First-principles data

Q: What does PBEsol give for Ga3Al5N7As (P3m1)?
A: The average DOS within approximately ±0.4 eV of the Fermi level is 0.089 states/eV per atom.

Task: estimate the optB86b-vdW result for Ta4BC (P4/mbm).
Answer: average DOS within approximately ±0.4 eV of the Fermi level 0.459 states/eV per atom